ordered Mg0.5Zn0.5Se (P-4m2), Pt_Mg defect, an ordered alloy; G₀W₀@r²SCAN + r²SCAN+rVV10 relaxation energies (remark: spin-orbit coupling matters here, and is left out; less sure for a partly filled d or f shell; the host's gap may be too narrow; not converged with the cell's size; not checked against measurements); (-/2-) charge transition level above the VBM 2.99 eV
monoclinic HfO2 (P21/c), Ti on Hf's site next to interstitial H, net spin 1 μB at charge -2 and 2 μB at charge -3; r²SCAN (remark: the pair isn't bound at some charges; one charge would lose its carrier to a band; this method missed its lab check); (2-/3-) charge transition level above the VBM 4.64 eV; (2-/3-) charge transition level below the CBM -0.05 eV